When a neutral In-on-Se antisite in In4TeSeS2 (space group P3m1) (32-atom cell) is calculated with PBE+D3(BJ), the average nearest-neighbor outward relaxation at the defect site is -0.059 Å and the greatest distance moved by any host atom is 0.178 Å.
When V(Ni)× in rocksalt NiO (32 atoms per supercell) is calculated with DFT (PBEsol), the average nearest-neighbor outward relaxation at the defect site is 0.176 Å and the greatest distance moved by any host atom is 0.176 Å.
When a neutral As-on-Al antisite (site 4 of 6) in Al6PAs2Sb3 (space group Pm) (48-atom cell) is calculated with DFT (PBEsol), the average nearest-neighbor outward relaxation at the defect site is 0.108 Å and the greatest distance moved by any host atom is 0.207 Å.
When V(Al)× in AlGa2O6Sc (space group #146) (40 atoms per supercell) is calculated with DFT (PBE), the average nearest-neighbor outward relaxation at the defect site is 0.232 Å and the greatest distance moved by any host atom is 0.267 Å.